Simulation summary

compound; space group; case; functional; remark; result
monoclinic HfO2; P21/c, monoclinic; Zr substitutional on Hf complexed with a La substitutional on Hf, charge 0, spin 1/2, about C1 symmetry, nucleus: Hf with 7 O at 2.00 to 2.29 Å, 2.1 Å from the atom with the most spin; DD-PBE0 on HSE06 geometries; the isotropic part lacks core polarization; "isotropic ¹⁷⁷Hf hyperfine coupling a -22.5 MHz; axial ¹⁷⁷Hf hyperfine coupling b (A∥ = a + 2b) -1.11 MHz"
MeOH adsorbed on α-cristobalite SiO2(101) with 4.9 NH2 per nm²; -; molecular adsorbate, areal density 0.61 nm⁻²; RPBE-D3//r2SCAN+rVV10; "not checked against measurements; the surface is metastable, as it has a lower form"; adsorption energy (negative if bound) -0.55 eV